formula & space group & system & functional & result \\
\hline
monoclinic Al4GeO8 & No. 12 & (001) surface plane, 15.2 Å film & r2SCAN meta-GGA & CBM depth below vacuum 4.10 eV \\
tetragonal Ga2Sc2PN3 & No. 139 & - & WC & theoretical bandgap energy 0.00 eV \\
Au3Mg2 & P-3m1 & - & DFT-LDA & D(E) averaged from about 0.4 eV below to about 0.4 eV above E_F 0.335 states/eV per atom \\
cubic HfPtSi & No. 216 & neutral silicon-site vacancy, 24-atom cell & DFT (PBE) & average outward displacement of the defect's nearest neighbors 0.075 angstrom; maximum host-atom displacement 0.075 angstrom \\